Computed values

crystal, case, functional, remark, result
H-passivated Si(110) with a single H bonded to every outermost Si atom, "reaction Si-H* + Hf(MeCp)2Me(OMe) → Si-Me* + HfH(MeCp)2(OMe) (Hf(MeCp)2Me(OMe) = methoxo(methyl)bis(methylcyclopentadienyl)hafnium), supercell area of 1.25 nm²", rev-vdW-DF2//r2SCAN+rVV10, r2SCAN+rVV10 missed its lab check on barriers, activation barrier (from the adsorbed state) 2.02 eV; transition-state energy (relative to the separated reactants) 1.45 eV
"amorphous WO₃ surface bearing 4.1 OH groups per square nanometer, a model of the native oxide on W metal", "reaction O-H* + Ru(chd)(CO)3 → O-Ru(CO)3(chd·H)* (Ru(chd)(CO)3 = tricarbonyl(1,3-cyclohexadiene)ruthenium), supercell area of 1.46 nm²", optB88-vdW//r2SCAN+rVV10, r2SCAN+rVV10 missed its lab check on barriers; a higher saddle may lie on the way; one patch of a glass that a learned potential made, activation barrier (from the adsorbed state) 0.72 eV; transition-state energy (relative to the separated reactants) -0.18 eV
Mo(110) surface covered by half a monolayer of oxygen on triply coordinated sites in a (2×1) pattern, "reaction RuCp2 → C10H9Ru* + H* (by C-H scission, with the H going to the surface's O; RuCp2 = bis(cyclopentadienyl)ruthenium), supercell area of 1.12 nm²", r2SCAN+rVV10, this method missed its lab check on barriers, activation barrier (from the adsorbed state) 0.70 eV; transition-state energy (relative to the separated reactants) -0.14 eV
a-HfO₂ (6.7 OH/nm²), "reaction MoOCl4 → MoOCl4* (in which the surface's O-H bond parts), supercell area of 1.19 nm²", HSE06-D3(BJ)//r2SCAN+rVV10, r2SCAN+rVV10 missed its lab check on barriers; a structure isn't fully relaxed; includes a rearrangement of the surface; its electronic state is in doubt; one patch of a glass that a learned potential made; other bonds change too, activation barrier (from the adsorbed state) 1.99 eV
clean TiSi₂(001) with the C54 structure, "reaction C4H10O3P* + H2 → BuPO3H2 + H* at a full inhibitor layer of butylphosphonic acid (bound by BuPO3H2 → PC4H10O3* + H*; 3.8 per nm²), supercell area of 1.57 nm²", optB88-vdW//r2SCAN+rVV10, r2SCAN+rVV10 missed its lab check on layers' densities and losses; a higher saddle may lie on the way; the slab has a lower form, activation barrier (from the adsorbed state) 0.84 eV; transition-state energy (relative to the separated reactants) 0.79 eV
clean Ru(0001), "reaction [C4H6O2]H* + RuO4 → [C4H6O2]ORuO2(OH)* at a full inhibitor layer of butanoic acid (bound by nPrCOOH → C4H7O2* + ½ H2; 6.3 per nm²), less one molecule per cell,, supercell area of 1.57 nm²", optB88-vdW//r2SCAN+rVV10, "not checked against measurements; an unconfirmed saddle; the adsorbed precursor is ionized, so this holds only at about one per cell", activation barrier (from the adsorbed state) 1.55 eV
hydroxylated m-ZrO₂(1̄11) slab carrying 4.5 bridging OH per nm², "reaction C2H5O* + H2 → EtOH + H* at a full inhibitor layer of ethanol (bound by EtOH + OH* → C2H5O* + H2O; 4.5 per nm²), supercell area of 1.33 nm²", rev-vdW-DF2//r2SCAN+rVV10, r2SCAN+rVV10 missed its lab check on layers' densities and losses, activation barrier (from the adsorbed state) 1.34 eV; transition-state energy (relative to the separated reactants) 1.24 eV; reaction energy (from the separated reactants to the adsorbed products) 0.90 eV; reaction energy (from the separated reactants to the separated products) 1.92 eV; desorption energy of the gaseous product 1.01 eV
"methylated amorphous SiO2 (a model of SiOCH), with 2.8 Si-CH3 and 1.4 OH per nm²", "reaction O-H* + CCTBA → O-Co2(CO)6(C6H10·H)* (CCTBA = dicobalt hexacarbonyl tert-butylacetylene), 1.45 nm² cell", optB88-vdW//r2SCAN+rVV10, r2SCAN+rVV10 missed its lab check on barriers; a lower path may exist; one patch of a glass that a learned potential made; the slab may have a lower form, activation barrier (from the adsorbed state) 1.93 eV; transition-state energy (relative to the separated reactants) 0.96 eV